r2SCAN predicts that the (001) surface of NaTaPd6 (P4/mmm) has an E_surf of 1.09 J/m².

PBEsol gives Ac6N5F (C2/m) a net spin moment of 0.00 Bohr magnetons per atom.

r2SCAN gives TcBa4O6 (R-3c) a formation energy of -2.61 eV per atom.

r2SCAN predicts that ZrFe2Si2 (I4/mmm) has an average volume per atom of 14.3 Å³ per atom.

r2SCAN predicts that RuSeS (P2_13) has a net spin moment of 0.00 Bohr magnetons per atom.

r2SCAN+rVV10 predicts that Ga12MgLa5Ba2 (R-3m) has a B0 of 50 GPa.

r2SCAN gives Nb29AuN50(010) surface (Amm2) an E_surf of 0.78 J/m².

PBEsol predicts that MoWZr(013) surface (Imma) has a vacuum work function of 4.00 eV.

r2SCAN gives GaCsS2-mC16 (C2/c) a B0 of 16 GPa.

PBE0 gives CaBiMgO6As (Pnma) a formation energy of -2.07 eV per atom.

r2SCAN+U gives CaNi3O6 (P6322) a B0 of 119 GPa.

PBEsol, at the ground state's structure gives Gd8Lu4Al17Si3O45N3 (P1) (site: Gd1) an estimated energy separation from the Ce³⁺ 5d state to the conduction band minimum of 0.51 eV.

r2SCAN gives VPd2O6 (P4_2/mnm) a formation energy of -1.21 eV per atom.

HSE06+D3 gives In3P3Se4S8 (C2) an average volume per atom of 24.2 Å³ per atom.

r2SCAN predicts that Ti5Tl12O16 (I-43m) has an average volume per atom of 20.8 Å³ per atom.

r2SCAN+D4 predicts that Ra5Hg3Sb (P21/c) has a net spin moment of 0.00 Bohr magnetons per atom.

a learned potential (on structures that it relaxed and DFT didn't) predicts that karrooite (Ti2MgO5) (Cmcm) (ion: Cu, by: interstitial, directions: 1) has a MLIP migration barrier of interstitial Cu along the lowest-energy path of 0.92 eV.

HSE06 gives As4S4 (C2/c) a calculated Eg^dir of 2.53 eV.

HSE06 gives NaSH (P4/nmm) a calculated band gap of 4.24 eV.

HSE06 gives TiMg6O8 (C2/m) an average volume per atom of 9.9 Å³ per atom.

r2SCAN gives MoP2 (Pm) a calculated density of 5.17 g/cc, an E_hull (compound itself excluded from the hull) of 168 meV atom⁻¹, a cohesion energy of 4.52 eV per atom and an electronic density of states at the Fermi level N(EF) of 0.21 per eV per atom.

r2SCAN gives Nb2Hf3Sb3 (P4/nmm) a B0 of 121 GPa.

r2SCAN gives MnCo2Ir6 (Cmcm) a B0 of 281 GPa.

r2SCAN predicts that MnFe4Co6Si (C2/m) has a B0 of 209 GPa.